DFT results

## CaLaO2 (space group No. 166)
DFT-r2SCAN results
volume: 15.4 Å³/atom

## Ni5O19Sr10 (space group No. 12)
DFT-r2SCAN results
remark: the magnetic order is undecided
magnetic moment: 0.08 μB per atom

## GeSSe (space group No. 81)
r2SCAN+rVV10 results
ΔHf: -0.35 eV per atom

## BiMn2Sb (space group No. 99)
DFT-r2SCAN results
remark: the magnetic order is undecided
maximum local magnetic moment: 4.18 μB
μ0M: 0.00 T
abs((N_↑ − N_↓)/(N_↑ + N_↓)) at EF: 0.00 %
FM stabilisation energy against the most favourable competing order: 0.0 meV per magnetic atom

## MnTiN2 (space group P3m1)
DFT-r2SCAN results
stabilization energy of the most stable spin configuration found, collinear or not, relative to the trial's own configuration: 36.6 meV per magnetic atom
energy gain of noncollinear order at fixed geometry: 53.7 meV per magnetic atom
relative spin angle θ for the closest neighbors that are not collinear: 120 degrees
noncollinear (NCL) energy gain ΔE vs. the lowest collinear (CL) state: 36.6 meV per magnetic atom
energy gain of noncoplanar order over the lowest coplanar or collinear state: 0.0 meV per magnetic atom
EFM − E_min (minimum over collinear and non-collinear orders): 527 meV per magnetic atom

## LiLa3HfTiO9 (space group P21/c)
DFT-HSE06 results
calculated band gap: 5.22 eV

## MoN6Zr3 (space group No. 33)
DFT-r2SCAN results
magnetic moment: 0.00 μB per atom

## Cu2GeO4 (space group P42/mcm)
r2SCAN+U results
ΔHf: -1.19 eV per atom

## C12Cs4Fe2LiMgN12 (space group No. 166)
DFT-r2SCAN results
volume: 17.9 Å³/atom

## In3NbS6 (space group No. 8)
r2SCAN+rVV10 results
volume: 23.4 Å³/atom

## GeTi7 (space group No. 12)
DFT-r2SCAN results
magnetic moment: 0.00 μB per atom

## AlBFe (space group No. 141)
DFT-r2SCAN results
volume: 10.1 Å³/atom

## AsFTi2 (space group No. 166)
r2SCAN+U results
volume: 22.9 Å³/atom

## In2MgSb2Sn2 (01-18) (space group No. 166)
DFT-r2SCAN results
surface energy per unit area: 0.47 J m⁻²

## Cu2O5Ti (space group No. 63)
DFT-r2SCAN results
magnetic moment: 0.00 μB per atom

## Al5Mn2 (110) (space group No. 127)
DFT-r2SCAN results
surface energy per unit area: 1.41 J m⁻²